Computed values

crystal & space group & system & functional & remark & E$_{form}$ [eV] \\
\hline
In$_{3}$N$_{2}$P & Cc & neutral P$_{i}$, 36-atom cell, from the pure elements & MACE-MPA-0 (machine-learned potential) & - & 2.1 \\
ZrBi & P2$_{1}$3 & neutral V$_{Bi}$, 32-atom cell, Zr-rich & r2SCAN & - & 1.7 \\
Y$_{8}$Ge$_{3}$PS$_{4}$ & R$\bar{3}$m & neutral V$_{S}$ (site 1 of 2), 32-atom cell, from the pure elements & PET-OMat-S (machine-learned potential) & - & 4.5 \\
Bi$_{2}$Sb$_{2}$S$_{3}$Te$_{3}$ & - & neutral V$_{S}$ (next to 1 Bi and 2 Sb) in a sheet, 20-atom cell, from the pure elements & LAK & doubtful: it includes the strain energy of another functional's geometry & 1.2 \\
Sc4CSe3 & Cmmm & neutral Se interstitial, 32-atom cell, from the pure elements & SOGGA & doubtful: it includes the strain energy of another functional's geometry & 1.3 \\
Y2Au2In & P4/mbm & neutral Y interstitial, 30-atom cell, from the pure elements & HSE06 & doubtful: it includes the strain energy of another functional's geometry & 1.3 \\
Co2PtTe4 & Fd-3m & neutral Pt-on-Co antisite, 28-atom cell, from the pure elements & PET-OMat-S (machine-learned potential) & - & -0.4 \\
Ta$_{3}$Ir$_{5}$ & Cmmm & neutral V$_{Ir}$ (site 1 of 3), 32-atom cell, Ir-rich & LDA & doubtful: it includes the strain energy of another functional's geometry & 2.8 \\